DFT-r2SCAN predicts that substitutional copper on the aluminum site in AlInP2 (space group P-4m2) (remark: the spin is unsure) has a Cu local moment for q = -1 (PAW sphere) of 0.28 μB.